DFT results

Within PBEsol, PdS [P6₃/mmc] (remark: doubtful: it includes the strain energy of another functional's geometry) is found to have an energy relative to the P42/m phase of 177.7 meV/atom.